First-principles data

| crystal | space group | case | theory | remark | result |
|---|---|---|---|---|---|
| zirconium(IV) selenide | P6₃/mmc, no. 194 | - | DFT (LDA) | doubtful: it includes the strain energy of another functional's geometry | total energy with respect to the P42/nmc structure -77.20 meV per atom |
| ceria (cerium(IV) oxide) | Fm3̄m, no. 225 | biaxially strained by -1% in the (111) plane | DFT (LDA) | doubtful | direction-averaged hole mass mh (harmonic mean) 1.325 mₑ |
| Cd₃B₂Sn₃C₂ | P6̄m2, no. 187 | biaxially strained by +1.6% in the (0001) plane | DFT-PBE | - | elastic strain energy 4.703 meV per atom; average of the two in-plane principal stresses (tension taken as positive) 2.542 GPa |
| InGa₃As₃Bi | Amm2, no. 38 | - | MACE-MPA-0 (machine-learned potential) | without LO-TO splitting | highest optical phonon frequency at Γ 227 cm-1 |